crystal  symmetry  case  method  remark  result
dissociation of adsorbed RhCl(PF₃)₂ into adsorbed Rh(PF₃)₂ and Cl on CO-precovered Rh(111) (7.6 CO per nm²)  -  1.57 nm² surface supercell  optB88-vdW//rev-vdW-DF2  the same calculation in rev-vdW-DF2 missed its lab check on clean surfaces' barriers  forward barrier Ea,fwd, referenced to the adsorbed reactant 0.22 eV; transition-state energy referenced to the vapor-phase reactant -2.56 eV; change in transition-state energy from the clean surface, with both energies relative to the gas 0.77 eV
Ir(111) with 8.8 F per nm² on its terrace  -  etch step *IrF5 + *F → IrF6(g) (the Ir is an adatom, and takes F from the terrace), 1.02 nm² cell  RPBE//r²SCAN+rVV10  not checked against measurements; the open-shell product is less sure  reaction energy including product desorption 0.27 eV; ΔE_des of the volatile product from its most stable adsorbed configuration located 0.32 eV
alpha-GaN  -  V_Ga–O_N complex, net spin moment: 1 μB for charge -1, 0 μB for charge -2  DD-r²SCAN  such barriers missed their lab check, and real ones can be far lower  classical e⁻ capture barrier (CCD curve crossing, q_initial = -1) 0.26 eV; Marcus barrier for conduction-band electron capture by the -1 charge state 0.32 eV; Marcus activation energy for hole capture by the defect in charge state -2 0.85 eV
monoclinic HfO2  P21/c  N on O's site next to Ti on Hf's site, charge 0, spin 1/2, on the O site with 3 Hf at a mean 2.08 Å, about C1 symmetry, nucleus: O with 3 Hf at 2.02 to 2.16 Å, 2.81 Å from the atom with the most spin  PBEsol on HSE06 geometries  this charge is never the stable one  ¹⁷O A_iso -7.84 MHz; anisotropic ¹⁷O hyperfine coupling constant b (A∥ = a + 2b) -6.20 MHz; ¹⁷O NQCC 0.79 MHz; integrated spin magnetization in the atom's Voronoi volume 0.039 electrons
Si-N bond-breaking reaction in wet etching of silicon nitride (modeled as a Si(NHSiH₃)(NH₂)₂-NH₂ cluster) by aqueous OH⁻ with N(CH₃)₄⁺  -  microsolvated by 3 additional H2O, c(preassociated etchant) = 1 mol/L, associative path  B3LYP-D4/C-PCM  this method missed its lab check; ωB97M-V's Si-N barriers are far below those from measured etch rates  free-energy increase ΔG at 25 °C between the two states identified by ωB97M-V as setting the barrier 75.0 kJ/mol
In-Ga-O in the amorphous phase (In:Ga at. ratio 1:5)  -  Ga atom (bonded to 5 O at 1.84 to 1.92 Å), undefected host, quenched structure no. 7  r²SCAN with semicore states  such values missed their lab check; a learned potential made the glass  gallium-71 quadrupolar coupling C_Q 17.9 MHz
the product complex of the gas-phase abstraction RuF5 + CH3 → RuF4 + CH3F  -  quintet  r²SCAN-D4//ωB97X-D3(BJ)  not checked against measurements  relative enthalpy at 298 K (vs. separated reactants) -208.8 kJ/mol
monolayer GaSe-type AlSe on a polar monolayer of CuInP2Se6  -  √3×√3 on 1×1 cells, rotated by 30°, the polar layer strained to fit, the polar layer's dipole away from GaSe-type AlSe, which lies on its side without the Cu  r²SCAN+rVV10  not checked against measurements  valence band offset (GaSe-type AlSe's edge minus the polar layer's) 0.034 eV; valence band edge of GaSe-type AlSe relative to the vacuum below the polar layer -5.653 eV; conduction band offset (GaSe-type AlSe's edge minus the polar layer's) 0.910 eV; conduction band edge of GaSe-type AlSe relative to the vacuum below the polar layer -3.444 eV
initially bare W(110), after adsorbing 7.1 Br per nm²  -  0.85 nm² cell  r²SCAN+rVV10  -  average Bader charge, before surface modification, on surface W atoms that receive 1 added Br -0.07 e; mean net atomic charge (Bader) after modification, surface W with 1 added Br neighbours 0.18 e; ⟨d(W–W)⟩ of the intact back bonds before modification for surface W bonded to 1 of the added Br atoms 2.717 angstrom; post-modification average W–W back-bond distance (unbroken bonds) at surface W sites with 1 added Br 2.709 angstrom
2H-AlN  -  V_N–Sc_Al complex, charge +2, spin 1/2, about Cs symmetry, nucleus: N with 4 Al at 1.82 to 1.91 Å, 4.71 Å from the atom with the most spin, mean of 2 alike  DFT-HSE06  -  isotropic part of the nitrogen-14 hyperfine tensor 3.89 MHz; ¹⁴N dipolar HFCC A_dip (A∥ = A_iso + 2A_dip) 1.30 MHz; CQ(¹⁴N) 0.29 MHz; quadrupolar asymmetry parameter ηQ 0.77; integrated spin magnetization in the atom's Voronoi volume 0.024 electrons; PAW-sphere s spin population of the atom 0.002 electrons
monoclinic ZrO₂  -  Ru_Zr, charge 0, spin 1, about C1 symmetry, nucleus: O with 3 Zr at 2.07 to 2.15 Å, 2.8 Å from the atom with the most spin  r²SCAN on HSE06 geometries  -  ¹⁷O NQCC 1.61 MHz; integrated spin magnetization in the atom's Voronoi volume 0.028 electrons
substitutional Nb on one Si site 1.5 Å below the Si-terminated IrSi(011) surface  -  b < a < c setting  rev-vdW-DF2  a whole plane shifted sideways, so it may depend on the slab's size  z(Nb) − z(top atoms of clean surface) -1.63 angstrom; Nb off-centering distance 0.51 angstrom; closest niobium–iridium contact distance 2.50 angstrom; closest niobium–silicon contact distance 2.77 angstrom; Nb Bader charge 1.44 e; maximum displacement of the host atoms 0.56 angstrom
gaseous Bi(vinyl)3  -  name: trivinylbismuth  binary-encounter-Bethe (BEB) theory on G0W0 levels//ωB97X-D3(BJ)  not checked against measurements  electron energy at the ionization cross section maximum 65 eV
tetragonal SrTiO3  I4/mcm  Au on Ti's site, charge 0, spin 1/2, about C1 symmetry  DD-PBE0 on HSE06 geometries  this charge is never the stable one; some of the distortion may be the host's own  N↑ − N↓ summed over all Au atoms 0.42 electrons; N↑ − N↓ summed over all O atoms 0.50 electrons; N↑ − N↓ summed over all Sr atoms -0.01 electrons; N↑ − N↓ summed over all Ti atoms 0.09 electrons
F-43m BP with [O_P] = 2.7×10²¹ cm⁻³ (6.25% of P sites)  -  without spin-orbit coupling, r2SCAN cell size and shape kept as before doping, periodically spaced neutral dopants, local point group 3m  TASK on r²SCAN geometries  not checked against measurements  ΔE_CBM (doped minus undoped, host cores aligned) 0.084 eV; Bloch character retained by the conduction band edge 67 %; O contribution to the conduction band minimum 3.4 %; exchange splitting of the conduction band minimum (minority minus majority spin) -0.320 eV
Si(111)-2×2 with adatoms plus rest atoms, clean  -  surface Si atom (bonded to 2 Si, and to O of the adsorbate; 0.3 Å above the adsorbate-free surface's top heavy atom) beside reacted MoO2Cl2 (split into ClMoO2 (on Si) and Cl (on Si)), coverage 0.65 × 10¹⁴ cm⁻²  r²SCAN ΔSCF on r²SCAN+rVV10 geometries  its lab check passed, but had no case like this; the real surface's full reconstruction is left out; other products may be lower; less sure, as electrons probably drifted into a level that the hole pulls down  Si 2p3/2 binding energy (referenced to the vacuum level of the adsorbate-free surface, calibrated to one measured line) 104.89 eV; ΔBE(Si 2p3/2) vs. the substrate peak 0.82 eV; Si 2p3/2 XPS shift due to final-state effects, measured from the substrate's own peak 0.06 eV
ZB GaAs  -  Te_As–O_As complex, charge +1, spin 1/2, about C1 symmetry, nucleus: Ga with 4 As at 2.45 Å, 4.05 Å from the atom with the most spin, the higher in isotropic coupling's size of 2 such  DFT-HSE06  this charge is never the stable one; the isotropic part lacks core polarization  isotropic hyperfine parameter a(⁶⁹Ga) 122 MHz; dipolar hyperfine coupling T(⁶⁹Ga) (A∥ = A_iso + 2T) 5.62 MHz
cubic Y2O3  Ia-3  N on O's site next to N on O's site, charge +3, spin 1/2, about C1 symmetry, nucleus: Y with 4 O at 2.15 to 2.19 Å and 2 N at 2.42 Å, 2.42 Å from the atom with the most spin  DD-PBE0 on HSE06 geometries  the isotropic part lacks core polarization  isotropic hyperfine constant a of yttrium-89 9.44 MHz; axial component b of the ⁸⁹Y hyperfine tensor (where A∥ = a + 2b) -4.63 MHz
transition state for the gas-phase protolysis reaction SiBr₂(NH₂)₂ + NH₃ → SiBr(NH₂)₃ + HBr  -  on the singlet surface  ωB97X-D3(BJ)  -  H···Br separation in the nascent bond 1.56 angstrom; Mayer bond order of the incipient H···Br bond 0.75
the reaction HCOOH* → CHOH* + O* on Ru(0001) precovered with 2.0 CH2CHCHCH2 per nm²  -  1.02 nm² cell  optB88-vdW//rev-vdW-DF2  the same calculation in rev-vdW-DF2 missed its lab check on clean surfaces' barriers; an adsorbed state may be short-lived  Ea,rev (from separately adsorbed products) 1.12 eV
B1 MgO  -  Ga_Mg–F_O complex, charge +1, spin 1/2, about C4v symmetry, nucleus: Ga with 5 O at 1.94 to 2.15 Å, part of the defect and with the most spin  DD-PBE0 on HSE06 geometries  this charge is never the stable one  e²qQ/h for ⁶⁹Ga -25.2 MHz; integrated spin magnetization in the atom's Voronoi volume 0.421 electrons
short-circuited Pt(001)/BaTiO₃(001)/Pt(001) capacitor with a tetragonal P4mm film  -  17 cation layers with BaO termination, fcc Pt coherently strained to the film in-plane, ideal abrupt interfaces, single domain, full Pb substitution of the outermost cation plane at the top interface, polarization directed away from the bottom interface  r²SCAN+rVV10  the same calculation in HSE06 missed its lab check  electron SBH at the interface on the tail side of the polarization vector 0.65 eV; electron SBH at the interface on the head side of the polarization vector 0.59 eV; Schottky barrier for holes ΦBp (P away from the contact) 1.58 eV; hole Schottky barrier height with polarization pointing toward the interface 1.63 eV
alpha-Al2O3  R-3c  Y on Al's site next to Y on Al's site, charge +1, spin 1/2, about C1 symmetry, nucleus: O with 4 Al at 1.86 to 1.99 Å, 2.57 Å from the atom with the most spin  DFT-HSE06  -  oxygen-17 hyperfine interaction tensor eigenvalue closest to zero 2.05 MHz; ¹⁷O A-tensor eigenvalue of intermediate magnitude 2.09 MHz; ¹⁷O HFC principal value Aii (greatest in magnitude) -22.9 MHz; core correction A1c to the ¹⁷O Fermi-contact hyperfine coupling 6.72 MHz
gaseous Se(NH2)(NHtBu)  -  name: amido(tert-butylamido)selenium  binary-encounter-Bethe (BEB) theory on G0W0 levels//ωB97X-D3(BJ)  not checked against measurements  ⟨σ_ion v⟩ for Maxwellian electrons at kT_e = 2 eV 7.8e-16 m³/s; ⟨σ_ion v⟩ for Maxwellian electrons at kT_e = 3 eV 5.4e-15 m³/s; ⟨σ_ion v⟩ for Maxwellian electrons at kT_e = 5 eV 3.2e-14 m³/s; ⟨σ_ion v⟩ for Maxwellian electrons at kT_e = 10 eV 1.6e-13 m³/s